{"compound": "rhombohedral In₃Al₂NAs₄", "space_group": "R3m, no. 160", "system": "(010)-oriented surface, 8.1 Å slab", "method": "MS2", "calculated energy gap [eV]": 0.92}
{"compound": "monoclinic GeSi₂", "space_group": "C2/m, no. 12", "system": "(001)-oriented surface, hydrogen-terminated film, 3.8 Å thick", "method": "HSE06@PBE", "calculated energy gap [eV]": 2.71}
{"compound": "trigonal Zn₂SSe", "space_group": "P3m1, no. 156", "system": "(112̄0)-oriented surface, 7.8 Å slab", "method": "HSE06@PBE", "calculated energy gap [eV]": 3.49}
{"compound": "rhombohedral WMo₃", "space_group": "R3̄m, no. 166", "system": "(0001)-oriented surface, 4.5 Å slab", "method": "GGA-PBE", "calculated energy gap [eV]": 0.00}